| crystal | space group | system | functional | result |
|---|---|---|---|---|
| GeSi7O16 | P3121 | - | HSE06 hybrid DFT | net magnetization 0.00 μB per atom |
| lutetium indium oxide (LuInO3) | R-3, #148 | temperature: 300 | r2SCAN meta-GGA | lattice thermal conductivity along the most conductive direction at 300 K (BTE, r2SCAN) 11.78 W/(m·K); isotropic average of the lattice thermal conductivity tensor at 300 K without isotopic disorder (phonon Boltzmann equation, r2SCAN meta-GGA) 11.61 W/(m·K); 4ph scattering rate Γ_4ph normalised by the total rate for heat-carrying modes at 300 K (BTE with r2SCAN force constants) 3.9 %; phonon mean free path at which the normalized cumulative κL reaches 0.5 (BTE with r2SCAN, T = 300 K) 142.4 nm; aa component of the lattice thermal conductivity tensor at 300 K (BTE with r2SCAN force constants) 11.78 W/(m·K); b-axis lattice thermal conductivity at 300 K from the Boltzmann transport equation with r2SCAN 11.78 W/(m·K) |
| cadmium telluride (CdTe3) | I4/mcm, #140 | - | r2SCAN+rVV10 | ΔHf -0.18 eV/atom |
| Hf2Ni intermetallic | I4/mcm, #140 | (211) face, non-spin-polarized | r2SCAN meta-GGA | vacuum work function 4.09 eV |
| PdSr4H3O3 | I4mm, #107 | - | r2SCAN+rVV10 | theoretical density 5.19 g/cm3; energy relative to the most stable decomposition products 98 meV atom⁻¹; E_coh 4.36 eV/atom; total density of states (TDOS) at EF 0.04 per eV per atom |
| lanthanum nickel nitride (La3Ni2N3) | I4/mmm, #139 | - | r2SCAN meta-GGA | ΔHf -1.12 eV/atom |
| MgBiLaSiO6 | P21, #4 | - | r2SCAN meta-GGA | net magnetization 0.00 μB per atom |
| AlNbO4 | I41md | - | r2SCAN meta-GGA | computed Eg 2.60 eV |
| zinc indium nitride (ZnIn3N4) | P-43m, #215 | - | r2SCAN meta-GGA | theoretical density 6.60 g/cm3; energy relative to the most stable decomposition products 181 meV atom⁻¹; E_coh 3.38 eV/atom; total density of states (TDOS) at EF 0.39 per eV per atom |
| silver zinc aluminum telluride (AgZn2AlTe4) | I-42m, #121 | - | r2SCAN+rVV10 | aa component of the lattice thermal conductivity tensor at 300 K (BTE with r2SCAN force constants) 4.67 W/(m·K); b-axis lattice thermal conductivity at 300 K from the Boltzmann transport equation with r2SCAN 4.67 W/(m·K); κph ∥ c (300 K, BTE, r2SCAN) 4.08 W/(m·K); phonon mean free path at which the normalized cumulative κL reaches 0.5 (BTE with r2SCAN, T = 300 K) 139.6 nm; isotropic average of the lattice thermal conductivity tensor at 300 K without isotopic disorder (phonon Boltzmann equation, r2SCAN meta-GGA) 4.53 W/(m·K); 4ph scattering rate Γ_4ph normalised by the total rate for heat-carrying modes at 300 K (BTE with r2SCAN force constants) 21.7 % |
| SrPd2Sn | R-3m | (0001) surface | DFT (PBEsol) | vacuum work function 1.89 eV |
| Fe3Rh2Ir3 intermetallic | P4/mmm, #123 | (103) face | r2SCAN meta-GGA | surface energy per unit area 2.41 J/m² |
| Rb2Al4SnTe8 | C2 | - | r2SCAN meta-GGA | ΔHf -0.71 eV/atom |
| TiCs4SiAs4 | I222, #23 | temperature: 900, bands: hse06, carriers: holes, doping: 19 | strained cells' stresses (r2SCAN) | input longitudinal modulus for the AMSET calculation 27 GPa |
| gold scandium oxide (AuScO2) | R-3m, #166 | temperature: 300, mass of: Au, mass: 63.5 | Boltzmann equation in r2SCAN, with Au's mass set to 63.5 | orientation-averaged phonon thermal conductivity at 300 K from the Boltzmann transport equation using r²SCAN and a modified mass for one element 20.79 W/(m·K); maximum directional κL at 300 K from the r2SCAN phonon Boltzmann transport equation with one element's mass modified 29.65 W/(m·K); lattice thermal conductivity along the least conductive direction at 300 K (BTE, r2SCAN, one element's atomic mass modified) 16.37 W/(m·K); ratio of maximum to minimum directional lattice thermal conductivity at 300 K from the Boltzmann transport equation with r2SCAN and an altered atomic mass for one element 1.81; isotopically pure average lattice thermal conductivity at 300 K (r2SCAN, BTE, one element's mass changed) 20.80 W/(m·K); mean relative phonon linewidth at 300 K (BTE, r2SCAN, one element's mass changed) 1.51 % |
| GaCu2MgLi3Si | P-4m2, #115 | - | r2SCAN meta-GGA | net magnetization 0.00 μB per atom |
| lead thorium oxide (PbTh2O2) | I4/mmm, #139 | (103) face | r2SCAN meta-GGA | vacuum work function 2.89 eV |
| gold chromium oxide (Au3Cr7O12) | P-31m, #162 | - | r2SCAN+U | net magnetization 0.00 μB per atom |
| monoclinic ZnAs2 | - | wavelength: 850, thickness: 600, diameter: 5, bias: 1.2, gap: HSE06, bands: hse06 | a photodiode's simulation (drift-diffusion, with HSE06's gap and carriers and r2SCAN's spectrum) | PD bandwidth 66.42 GHz; QE (λ = 850 nm) 88 %; bandwidth × quantum efficiency 58.72 GHz; photodiode saturation current density 23562.3 A/cm² |
| B2AsP | Pmn21, #31 | - | r2SCAN meta-GGA | V/N 12.6 Å^3/atom |
| cadmium beryllium telluride (CdBe4Te5) | I-4, #82 | temperature: 300 | r2SCAN+rVV10 | lattice thermal conductivity along the most conductive direction at 300 K (BTE, r2SCAN) 11.74 W/(m·K); isotropic average of the lattice thermal conductivity tensor at 300 K without isotopic disorder (phonon Boltzmann equation, r2SCAN meta-GGA) 12.45 W/(m·K); 4ph scattering rate Γ_4ph normalised by the total rate for heat-carrying modes at 300 K (BTE with r2SCAN force constants) 6.9 %; phonon mean free path at which the normalized cumulative κL reaches 0.5 (BTE with r2SCAN, T = 300 K) 185.5 nm; aa component of the lattice thermal conductivity tensor at 300 K (BTE with r2SCAN force constants) 11.74 W/(m·K); b-axis lattice thermal conductivity at 300 K from the Boltzmann transport equation with r2SCAN 11.74 W/(m·K) |
| Li2MgNiO4 | P2/c | - | r2SCAN meta-GGA | computed Eg 1.68 eV |
| praseodymium neodymium telluride (PrNdTe2) | P4/mmm, #123 | - | r2SCAN+rVV10 | shear modulus G 25 GPa; tensile modulus 67 GPa |
| Zn4Ge3Se10 | I-42d, #122 | - | r2SCAN+rVV10 | V/N 24.3 Å^3/atom |